{"compound": "Sc6Ga2N", "space_group": "Fm-3m", "system": "Al substituting for Ga, 1 in 8", "method": "r²SCAN", "density of states N(E) averaged over approximately EF ± 0.4 eV [states/eV per atom]": 0.859}
{"compound": "ordered NbW0.5Mo0.5Se4", "space_group": "P3m1, no. 156", "system": "substitutional vanadium on the Nb site (site 1 of 2), 1 in 8", "method": "r2SCAN+rVV10", "density of states N(E) averaged over approximately EF ± 0.4 eV [states/eV per atom]": 0.209, "DOS spin polarization near EF [%]": -16.66, "maximum local spin moment [μ_B]": 1.516}
{"compound": "Hf3Pd4", "space_group": "R-3, no. 148", "system": "substitutional Mo on the Hf site, 1 in 12", "method": "GGA-PBEsol", "density of states N(E) averaged over approximately EF ± 0.4 eV [states/eV per atom]": 0.647}
{"compound": "NbAu2", "space_group": "P6/mmm, no. 191", "system": "substitutional Ti on the Nb site, 1 in 9", "method": "r²SCAN", "density of states N(E) averaged over approximately EF ± 0.4 eV [states/eV per atom]": 0.345}
{"compound": "ordered Ni3In0.5Ga0.5", "space_group": "P4/mmm, no. 123", "system": "neutral In on the Ni site (next to 4 In and 8 Ni), 32-atom cell", "method": "r2SCAN+rVV10", "density of states N(E) averaged over approximately EF ± 0.4 eV [states/eV per atom]": 0.639, "DOS spin polarization near EF [%]": -41.19, "total spin moment per cell [μ_B]": 5.039, "maximum local spin moment [μ_B]": 0.443}
{"compound": "Ti2WMoC3", "space_group": "P1, no. 1", "system": "substitutional Sc on the Ti site (site 2 of 2), 1 in 8", "method": "r²SCAN", "density of states N(E) averaged over approximately EF ± 0.4 eV [states/eV per atom]": 0.365}
{"compound": "Ta4NbMoC3", "space_group": "P3m1, no. 156", "system": "neutral Ta vacancy (site 1 of 4), 36-atom cell", "method": "r²SCAN", "density of states N(E) averaged over approximately EF ± 0.4 eV [states/eV per atom]": 0.359}
{"compound": "Pt9CuSn2", "space_group": "P4/mmm, no. 123", "system": "substitutional Zn on the Pt site (site 4 of 4), 1 in 18", "method": "HSE", "density of states N(E) averaged over approximately EF ± 0.4 eV [states/eV per atom]": 0.428}
{"compound": "V6WO12", "space_group": "R-3", "system": "neutral O interstitial, 38-atom cell", "method": "HSE", "remark": "doubtful: the average over energy may be far from the value at the Fermi level itself, and can even change the other way", "density of states N(E) averaged over approximately EF ± 0.4 eV [states/eV per atom]": 0.092, "DOS spin polarization near EF [%]": 100}
{"compound": "MoCr4Pt", "space_group": "F-43m, no. 216", "system": "neutral Mo on the Pt site, 24-atom cell", "method": "r2SCAN+SOC", "density of states N(E) averaged over approximately EF ± 0.4 eV [states/eV per atom]": 0.953}
{"compound": "MgCd5Ga2", "space_group": "Amm2", "method": "GGA-PBEsol", "density of states N(E) averaged over approximately EF ± 0.4 eV [states/eV per atom]": 0.348}
{"compound": "TiRhPdGa", "space_group": "I-4m2", "system": "Pb substituting for Ga, 1 in 8", "method": "rev-vdW-DF2", "density of states N(E) averaged over approximately EF ± 0.4 eV [states/eV per atom]": 0.602}
{"compound": "Ni2GaO4", "space_group": "I4_1/amd, no. 141", "system": "substitutional Co on the Ni site, 1 in 8", "method": "AM05", "density of states N(E) averaged over approximately EF ± 0.4 eV [states/eV per atom]": 0.530, "DOS spin polarization near EF [%]": 47.70, "total spin moment per cell [μ_B]": 11, "maximum local spin moment [μ_B]": 1.265}
{"compound": "Ni4Cu3Al", "space_group": "Pmm2, no. 25", "method": "GGA-PBEsol", "density of states N(E) averaged over approximately EF ± 0.4 eV [states/eV per atom]": 0.808}
{"compound": "VNi2Al", "space_group": "P4/mmm, no. 123", "method": "HSE", "density of states N(E) averaged over approximately EF ± 0.4 eV [states/eV per atom]": 0.611}
{"compound": "Sc2RuAgC", "space_group": "P4/mmm", "system": "Au substituting for Ru, 1 in 6", "method": "r²SCAN", "density of states N(E) averaged over approximately EF ± 0.4 eV [states/eV per atom]": 0.436}